{"formula": "La2ScZrAs4", "sg": "P2/m", "xc": "DFT-r2SCAN", "bulk resistivity times mean free path along the axis where the product is largest [×10⁻¹⁶ Ω m²]": 27.9}
{"formula": "Cu₂Au₂Se₇", "sg": "P-1, No. 2", "xc": "r2SCAN+rVV10", "energy above the convex hull [meV atom⁻¹]": 143, "cohesive energy Ec [eV per atom]": 3.14, "ρ_calc [g/cm^3]": 6.40, "formation energy with SOC [eV per atom]": 0.023}
{"formula": "PbS2", "sg": "Pnnm", "xc": "r2SCAN+rVV10", "me* [m_0]": 0.61}
{"formula": "HfRuSi", "sg": "P-62m, No. 189", "xc": "DFT-r2SCAN", "shear modulus [GPa]": 116, "Young's modulus [GPa]": 295, "Poisson's ratio (μ)": 0.27, "ρ_calc [g/cm^3]": 11, "inverse volume compressibility [GPa]": 214, "A^U": 0.20}
{"formula": "Sr₂CdO₂Br₂", "sg": "C2/m, No. 12", "xc": "DFT-r2SCAN", "me* [m_0]": 0.40}
{"formula": "Ba₂Sr₂La₂Cu₆O₁₃", "sg": "Fmm2, No. 42", "xc": "DFT-r2SCAN", "me* [m_0]": 1.00}
{"formula": "Li5ScO4", "sg": "P2/m", "xc": "DFT-r2SCAN", "volume per atom [Å3/atom]": 8.7}
{"formula": "Ba₂AlNpS₆", "sg": "Fm-3m, No. 225", "xc": "DFT-r2SCAN", "reflectance (λ = 450 nm) [%]": 24, "reflectance (λ = 550 nm) [%]": 24, "reflectance (λ = 633 nm) [%]": 21, "reflectance (λ = 650 nm) [%]": 21}